First-principles data

## ordered In$_{0.5}$Al$_{0.5}$Sb (Pmn2$_1$), under biaxial strain of -0.75% in the (100) plane
SevenNet-l3i5 (machine-learned potential) results
volume: 32.8 Å3/atom

## Zr$_3$CN$_2$ (P$\bar{3}$m1)
PW91 results
electronic density of states near the Fermi level (within about 0.4 eV): 0.275 states/eV per atom